DFT results

Calculations on TiMoN2 in P-6m2 with DFT (r2SCAN) (remark: doubtful: it includes the strain energy of another functional's geometry) yield a formation energy per atom of -1.2 eV/atom.
With hybrid DFT (HSE06), we obtain for Na-site Cd (CdNa) (site 2 of 3) in AgNaCl2 in P3m1 (11.1% Cd-doped) a theoretical largest spacing between adjacent energy levels near the Fermi level of 2.045 eV, a theoretical electronic gap between occupied and empty levels of 0.596 eV and a maximum local spin moment of 0.364 μ_B.
With DFT (PBE), we obtain for Cd5S4Se in R3m a length of lattice vector a of 4.227 angstrom and a lattice parameter c of 51.83 angstrom.
With HSE03, we obtain for a sheet of GaNbS2Se2 in Pm (2 layers) (remark: doubtful) a valence band maximum below the vacuum level of 5.6 eV.
Calculations on a neutral H interstitial (H_i) in Mo2W2Ge3Si5 in Pm (supercell of 24 atoms) with DFT (PBE) yield a DOS near EF (about ±0.4 eV) of 0.183 states/eV per atom.
Calculations on SnGeSSe3 in Cm with revPBE+D3(BJ) (remark: doubtful: it includes the strain energy of another functional's geometry) yield a formation energy per atom of -0.3 eV/atom.
Calculations on Sn3HfO8 in P3m1 with DFT (PBEsol) yield a formation energy per atom of -1.7 eV/atom.
With DFT-LDA, we obtain for a (110) film of NaBi (about 12 Å thick ({100} on the underlying cubic axes), with Cd for the outermost Na) (remark: doubtful) a DOS near EF (about ±0.2 eV) of 0.370 states/eV per atom.
Calculations on a two-dimensional crystal of ZrHfSeS3 with DFT (PBEsol) yield a theoretical E_gap of 0.8 eV.
Calculations on the (100) surface of Ti2SeS in Imm2 (8.2 Å film) with rev-vdW-DF2 yield a WF of 3.9 eV.
With DFT (r2SCAN), we obtain for a neutral vacant C site (Va_C) in 211 MAX phase vanadium aluminium carbide (supercell of 32 atoms) a DOS near EF (about ±0.4 eV) of 0.582 states/eV per atom.
Calculations on a neutral vacant Mg site (VMg) (site 2 of 2) in Mg2GeSiN4 in P2_1 (supercell of 32 atoms) with DFT (PBEsol) yield a net spin magnetization integrated over the cell of 2 μ_B and a maximum local spin moment of 0.259 μ_B.
Calculations on Zn2Mg2Te3Se in R3m with DFT (PBEsol) yield an effective mass of electrons of 0.11 m_0.
With DFT (PBE), we obtain for N-site C (CN) in indium mononitride (InN) (25% C-doped) (remark: doubtful) a net spin magnetization integrated over the cell of 0.110 μ_B and a maximum local spin moment of 0.069 μ_B.
Calculations on a neutral S-on-Sn antisite (SSn) in a sheet of stannic sulfide (SnS2) (36-atom supercell, Sn-rich conditions) with DFT (PBEsol) yield a defect formation enthalpy ΔHf of 3.3 eV.
With DFT (PBEsol), we obtain for a neutral H interstitial (H_i) in AlSc in R-3m (32-atom supercell at +4.5% (111) epitaxial strain) a DOS near EF (about ±0.4 eV) of 0.630 states/eV per atom.